Compound & Space group & Case & Method & Remark & Result \\
\hline
aluminium arsenide & - & tungsten interstitial & hybrid DFT (HSE06) & a lower state may be missing; spin-orbit coupling matters here, and is left out; less sure for a partly filled d or f shell; a charge may not be stable; this method missed its lab check & transition level above valence band (+3/+2) 0.03 eV; transition level below conduction band (+3/+2) 2.06 eV \\
Si2ON2 & Cmc21 & As on Si's site & hybrid DFT (HSE06) & a charge may not be stable; the carriers may be the host's own; the host's gap may be too narrow; this method missed its lab check & transition level above valence band (-3/-4) 6.57 eV; transition level below conduction band (-3/-4) 0.03 eV \\
β-carborundum & - & manganese atom occupying a carbon lattice site & hybrid DFT (HSE06) & less sure for a partly filled d or f shell; this method missed its lab check & transition level above valence band (+2/+1) 1.55 eV; transition level below conduction band (+2/+1) 0.67 eV; transition level above valence band (+1/0) 2.10 eV; transition level below conduction band (+1/0) 0.12 eV \\
B-ditantalum pentoxide & - & manganese atom occupying a tantalum lattice site & DD-RSH-CAM & less sure for a partly filled d or f shell; this method missed its lab check & transition level above valence band (+1/0) 1.73 eV; transition level below conduction band (+1/0) 3.92 eV; transition level above valence band (-2/-3) 3.40 eV; transition level below conduction band (-2/-3) 2.26 eV \\
Ti interstitial within a freestanding 2H-MoTe$_{2}$ monolayer & - & - & r²SCAN+rVV10 & such values missed their lab check & transition level above valence band (+1/0) -0.09 eV; transition level below conduction band (+1/0) 1.26 eV; transition level relative to the vacuum level (+1/0) -5.17 eV; transition level above valence band (0/-1) 1.19 eV; transition level below conduction band (0/-1) -0.01 eV; transition level relative to the vacuum level (0/-1) -3.89 eV \\
cubic dysprosium sesquioxide & - & boron interstitial & hybrid DFT (HSE06) & a lower state may be missing; the host's gap may be too narrow; this method missed its lab check; 4f levels left out & transition level above valence band (+3/+1) 3.89 eV; transition level below conduction band (+3/+1) 1.58 eV; transition level above valence band (+1/0) 4.54 eV; transition level below conduction band (+1/0) 0.94 eV; transition level above valence band (0/-1) 4.87 eV; transition level below conduction band (0/-1) 0.60 eV \\
wurtzite GaN & P63mc & Ge on N's site, net spin 3 μB at charge +2 and 2 μB at charge +1, in a metastable form at charge +1 & DFT (r2SCAN) & this method missed its lab check & transition level above valence band (+2/+1) 0.33 eV; transition level below conduction band (+2/+1) 2.03 eV \\
trigonal tellurium & - & zinc interstitial & DD-RSH-CAM & an unsure finite-size correction; a lower state may be missing; spin-orbit coupling matters here, and is left out; a charge may not be stable; this method missed its lab check & transition level above valence band (+2/0) 0.29 eV; transition level below conduction band (+2/0) 0.16 eV \\
monoclinic HfO2 & P21/c & C on Hf's site & r²SCAN with HSE06 band edges & the host's gap may be too narrow; the carriers probably lie mostly on the host's atoms & transition level above valence band (0/-2) 4.15 eV; transition level below conduction band (0/-2) 1.54 eV \\
Sb on Mo's site in free-standing monolayer 2H-MoS2 & - & - & rev-vdW-DF2 & such values missed their lab check & transition level above valence band (+1/0) -0.02 eV; transition level below conduction band (+1/0) 1.75 eV; transition level relative to the vacuum level (+1/0) -6.18 eV; transition level above valence band (0/-1) 0.83 eV; transition level below conduction band (0/-1) 0.90 eV; transition level relative to the vacuum level (0/-1) -5.33 eV \\
interstitial O in amorphous InGaZnO4 & - & at a site where it rests at charge 0 as a peroxide ion, with O bonded to Ga at 1.86 Å, Ga at 2.25 Å, and O bonded to Zn at 1.92 Å & DFT (r2SCAN) & a learned potential made the glass; not checked against measurements, and a related check on crystals missed; one site in one model; includes a lasting rearrangement of the glass & transition level above valence band (0/-2) 0.28 eV \\
ordered Hf$_{0.5}$Zr$_{0.5}$O$_{2}$ & Cmmm, orthorhombic & carbon interstitial & DD-RSH-CAM & a lower state may be missing; this method missed its lab check & transition level above valence band (+4/0) 4.18 eV; transition level below conduction band (+4/0) 2.27 eV; transition level above valence band (0/-2) 4.24 eV; transition level below conduction band (0/-2) 2.21 eV \\
diamond cubic Si & Fd-3m & interstitial vanadium (V, which isn't a vacancy), net spin 3 μB at charge +2 and 4 μB at charge +1 & DFT (r2SCAN) & this level is far from its measurements; this method missed its lab check & transition level above valence band (+2/+1) 0.20 eV; transition level below conduction band (+2/+1) 0.57 eV \\
beta-Si3N4 & P63/m & C on Si's site & DD-RSH-CAM & - & transition level above valence band (+1/0) 0.77 eV; transition level below conduction band (+1/0) 6.11 eV \\
β-gallium sesquioxide & - & oxygen divacancy, on the O site with 3 Ga neighbours at a mean 1.91 Å and the O site with 3 Ga neighbours at a mean 1.87 Å, net spin 1 μB at charge +1 and 0 μB at charge 0, in a metastable form at charge 0 & HISS & one charge is never the lowest (negative U); this method missed its lab check & transition level above valence band (+1/0) 3.99 eV; transition level below conduction band (+1/0) 1.40 eV \\
substitutional F on the S site of freestanding single-layer Janus WSSe (2H phase) & - & - & hybrid DFT (HSE06) & a charge is only barely stable; such values missed their lab check & transition level above valence band (0/-1) 2.22 eV; transition level below conduction band (0/-1) 0.02 eV; transition level relative to the vacuum level (0/-1) -3.60 eV \\